Simulation summary

[PBE0-D3(BJ)//ωB97X-D3(BJ)] gas-phase dissociative electron attachment e⁻ + Ni(CO)3(NCMe) → Ni(CO)2(NCMe)⁻ + CO, NCMe: acetonitrile (remark: not checked against measurements; the double hybrid and the other functionals disagree): thermochemical threshold energy at 0 K = 0.56 eV
[r²SCAN+rVV10] ScF3(100) at its fivefold site, ligand transfer F* + BBr3 → Br* + BFBr2, which hands Br to a top Sc atom (originally bonded to 5 F), 1.62 nm² cell (remark: not checked against measurements): adsorption energy before reaction (negative if bound) = -1.49 eV, reaction energy (from the separated reactants to the separated products) = -0.73 eV, reaction energy (from the separated reactants to the adsorbed products, before desorption) = -2.18 eV, desorption energy of the gaseous product = 1.45 eV
[ωB97M-V/C-PCM//B3LYP-D4] cleavage of the Ge–Si bond by aqueous F⁻ in the GeH2(SiH3)-SiH3 cluster model of SiGe, explicit solvation by 6 extra waters, 1 molar etchant, direct channel, not via an adduct (remark: this method missed its lab check; rough, as its top isn't a saddle; ωB97M-V's barriers for Ge and SiGe are far above those from measured etch rates): Gibbs energy barrier at 25 °C (largest rise from the reactants or any minimum reached first) = 166.5 kJ/mol, log10 of the Eyring rate per bond in s⁻¹ (25 °C, 1 mol/L of etchant) = -16.4
[ωB97X-D3(BJ)] the gas-phase abstraction Hf(CH3O)4 + F → Hf(CH3O)3(HCHO) + HF: reaction entropy at 298 K and 1 bar = 52.5 J/(mol K), zero-point contribution to the reaction enthalpy = -14.1 kJ/mol